Simulation summary

Co1 Pd7 in Fm3̄m
functional: EAM (force field)
lowest optical phonon at the zone centre (negative if imaginary): 77.62 cm⁻¹

B1 In3 P4 in P4̄m2
functional: PBEsol
volume: 21.3 Å³/atom